Calculated properties

[HSE06 (partly with r²SCAN force constants) + T-matrix and Boltzmann transport] monoclinic Ga2O3, Si(Ga) defect, 1 × 10²⁰ defects per cm³ on tetrahedral gallium sites, each of charge +1, excluding scattering by free electrons and holes (remark: the same calculation in r2SCAN missed its lab check on dopants that give free carriers; the defect's scattering is probably a little low): mean defect scattering rate of 1.5 THz phonons = 2.1 ns⁻¹, mean defect scattering rate of 2 THz phonons = 18 ns⁻¹, mean defect scattering rate of 3 THz phonons = 58 ns⁻¹, mean defect scattering rate of 4 THz phonons = 64 ns⁻¹, mean defect scattering rate of 6 THz phonons = 63 ns⁻¹
[DFT-r2SCAN] Si (#227), uniaxial tension along [100] superimposed on a constant hydrostatic pressure of 4 GPa, other stress components relaxed, stress and strain relative to the hydrostatic state (remark: on a coarse k-mesh that may miss the band edges): band-gap energy at the highest point of the r2SCAN stress–strain curve = 0.00 eV
[rev-vdW-DF2//r²SCAN+rVV10] Cu2O(100) with 5.6 bridging OH per nm² (a model of copper's native oxide), carrying the product of O-H* + Ru(PhEt)(Et-chd) → O-Ru(PhEt)(Et-chd·H)*, reaction Ru(PhEt)(Et-chd·H)* + H2 → RuH(PhEt)* + Et-chd·H2, 1.43 nm² periodic slab model (remark: not checked against measurements): reaction energy between isolated reactants and isolated products = -0.80 eV
[HSE06 + Boltzmann transport with a constant mean free path] TiRh3 (#221), at the r2SCAN equilibrium geometry (remark: the same calculation in r2SCAN missed its lab check): ordinary Hall effect (OHE) coefficient at 295 K (weak field, negative for electrons) = 1.68 ×10⁻¹⁰ m³/C
[DFT-r2SCAN] Au (#225), pure shear stress on the (001) plane in the [110] direction: minimum acoustic wave modulus ρv_min² (7% shear strain) = 0.2 GPa
[transition-state theory on HSE06-D3(BJ)//r²SCAN+rVV10 with a ωB97M-V cluster correction] 4H-SiC(000-1) with all other sites capped by H, reaction PH2* → PH* + H* (decomposition of an adsorbed fragment; the group's H moves to a surface C atom that is two bonds from its site) at two neighbouring top atoms (C-PH2 and bare C), 0.98 nm² simulation cell (remark: r2SCAN+rVV10 missed its lab check on barriers): lg(k/s⁻¹) at 1100 °C = 10.6, lg(k/s⁻¹) at 1350 °C = 10.9, lg(k/s⁻¹) at 1600 °C = 11.2
[HISS] V_O-2H complex in a-InGaZnO with In:Ga:Zn = 3:2:1, site-averaged value (remark: a learned potential made the glass; not checked against measurements; in r2SCAN it would probably ionise first at some sites; a larger cell would probably lower r2SCAN's barrier at some sites): minimum activation barrier for one-step recombination of two metal-bound H into H2 at charge 0 = 1.50 eV
[r²SCAN ΔSCF on r²SCAN+rVV10 geometries] Ir(111) with a quarter monolayer of O adsorbed at fcc hollows in a (2×2) pattern, N atom (bonded to 2 C and Hf, and to Ir of the surface; one of 2 alike) of intact adsorbed Hf(NMe2)4, surface coverage 0.98 nm⁻² (remark: its lab check passed, but had no case like this): N 1s core-level binding energy relative to EF (calibrated against one experimental peak) = 397.75 eV
[scalar-relativistic r²SCAN] neutral Rh atom interacting with a neutral Os atom in vacuum, lowest-lying state found, central collision (b = 0), energy in the centre-of-mass frame (remark: not checked against measurements): distance of closest approach at 300 eV = 0.955 angstrom, distance of closest approach at 1000 eV = 0.728 angstrom, distance of closest approach at 3000 eV = 0.536 angstrom
[RPBE on r²SCAN geometries] ZrN (#225), W(i) defect (remark: not checked against measurements): solution energy of W relative to bulk W = 10.26 eV
[rev-vdW-DF2] surface reaction CH3CCH_ads → CH3CC_ads + H_ads on single-crystal Mo(111) (remark: not checked against measurements): surface reaction energy ΔE, each adsorbate in its own cell = -0.34 eV
[transition-state theory on optB88-vdW//r²SCAN+rVV10] a-SiO2 with a surface OH coverage of 4.1 per nm², reaction O-H* + RuO4 → O-RuO3(OH)* at a full inhibitor layer of benzotriazole (bound by benzotriazole + OH* → C6H4N3* + H2O; 2.1 per nm²), less one molecule per cell,, 10 Pa gas pressure, 1.45 nm² cell (remark: not checked against measurements; one patch of a glass that a learned potential made; the reference layer relaxed to a lower form; the slab has a lower form; with estimated vibrations): decadic logarithm of the rate coefficient in s⁻¹ for reaction out of the adsorbed state at 250 °C = 0.1
[transition-state theory on r²SCAN+rVV10] clean (0001) facet of Co, MoO2Cl2 adsorbed on a full inhibitor layer of aniline (bound by aniline → C6H6N* + ½ H2; 2.0 per nm²), 1.47 nm² periodic slab model (remark: not checked against measurements; the inhibitors move aside, over an unknown barrier; with estimated vibrations): Arrhenius activation energy of molecular desorption at 400 °C = 1.80 eV, log10(A_des / s⁻¹) for molecular desorption at 400 °C = 17.2, log10(k_des/s⁻¹) for molecular desorption at 250 °C = -0.2, log10(k_des/s⁻¹) for molecular desorption at 400 °C = 3.7, log10(k_des/s⁻¹) for molecular desorption at 550 °C = 6.2
[detailed balance with unit sticking on optB88-vdW//rev-vdW-DF2] Al(CH3)Cl2 adsorbed on the Ru(0001) surface (remark: the same calculation in rev-vdW-DF2 missed its lab check on binding energies; a bond is so stretched that an adsorbate may be little more than its pieces; some starts fell apart, so it may be short-lived): log10 k_des (s⁻¹) at 200 °C = -7.1, log10 k_des (s⁻¹) at 300 °C = -3.0, log10 k_des (s⁻¹) at 400 °C = -0.1
[DFT-r2SCAN] amorphous In-Ga-Zn oxide (In:Ga:Zn = 2:3:1), O atom (bonded to 1 In, 1 Ga and 1 Zn at 1.89 to 2.08 Å), defect-free, quenched sample 1 (remark: such values missed their lab check; a learned potential made the glass): electric quadrupole coupling constant C_Q of the O-17 nucleus = 5.26 MHz, electric-field-gradient (EFG) asymmetry η = 0.61
[DFT-PBEsol] ZrO2 in the tetragonal P42/nmc phase with 6.25% germanium substitution on the cation sublattice, lattice-matched to the polar phase's (001) plane under -2% biaxial strain, own minimum-energy orientation, cation disorder from a single Zr30Ge2O64 SQS (remark: not checked against measurements): min(apc, bpc, cpc) = 4.932 angstrom, intermediate pseudocubic lattice constant = 5.108 angstrom, largest pseudocubic lattice parameter = 5.173 angstrom
[DFT-r2SCAN] polar orthorhombic ZrO2 (space group 29) with cation-site Cd at 3.12% and compensating O vacancies on 1.56% of the O sublattice, relaxed lattice parameters and positions (zero stress), one Zr31CdO63 SQS, no configurational averaging (remark: not checked against measurements): VRH bulk modulus = 201 GPa, polycrystalline shear modulus in the Hill approximation = 99 GPa
[transition-state theory on r²SCAN+rVV10] OSG (SiCOH) with a Si-CH2-Si to Si-O-Si ratio of 1:3 (Si32C16O48H32 cell), reaction Si-O + HBr → Si-Br + H-O of one molecule with one Si-O bond, a single typical 1.62 Å bond between the attacked Si (bound to 4 O) and the leaving O (bound to 2 Si, bond angle 136°) (remark: not checked against measurements; the glass is a bond-switching model; the attacked bond doesn't fully break; no tunnelling or back reaction): log10(A/s⁻¹) at 900 °C (ZPE term included in A) = 12.4
[ωB97M-V without VV10//ωB97X-D3(BJ)] gaseous ZnMe2(NMe3), name: dimethyl(trimethylamine)zinc (remark: not checked against measurements): rotationally averaged electronic polarisability in the static limit = 15.2 Å³
[rev-vdW-DF2//r²SCAN+rVV10] HF adsorbate on monoclinic ZrO2(001) bearing 7.5 bridging F per nm² from fluorination, coverage 0.93 per nm², reacted: split into F (on Zr) and H (on O), 1 F-H bond opened (remark: not checked against measurements): reactive adsorption energy relative to the gas-phase molecule (negative = exothermic) = -1.31 eV
[r²SCAN+rVV10] one Mo atom on free-standing monolayer 1H-MoS2 with three empty S columns about one ring, where it lands, in a periodic sheet of 75 atoms: HOMO energy referenced to vacuum at the atom-bearing face = -5.61 eV, lowest unoccupied molecular orbital (LUMO) energy with respect to the vacuum on the atom's side of the sheet = -4.87 eV
[PBEsol on rescaled r²SCAN geometries (VASP)] GaAs (F-43m), interstitial H at the extrinsic stacking fault on (111), charge +1 (remark: not checked against measurements; uncertain by about 0.005 eV from the potential step across the fault): ΔE_seg (most stable site in or adjacent to the polar fault vs. the side where the guest is lower in energy, < 0 if bound) = -0.058 eV
[DFT-HSE06] O interstitial in an amorphous In-Zn mixed oxide (In:Zn = 1:1 by moles of metal), at a site where it rests at charge 0 as a peroxide ion, with O bonded to Zn at 1.99 Å, Zn at 2.16 Å, In at 2.21 Å, and O bonded to Zn at 2.12 Å, Zn at 2.19 Å, In at 2.30 Å, Fermi level at the conduction band minimum, against ½O2 (remark: a learned potential made the glass; not checked against measurements, and a related check on crystals missed; a single hole may be bound too weakly; one site in one model): formation energy in charge state -1 = 0.70 eV
[DFT-r2SCAN] layered hexagonal (held flat) AlN with Ca on 8.33% of the cation sites and V on 4.17% of the cation sites, stress-free, one quasi-random Al42Ca4V2N48 cell (remark: the same calculation in HSE06 missed its lab check): calculated bandgap energy (counting any defect levels) = 0.8 eV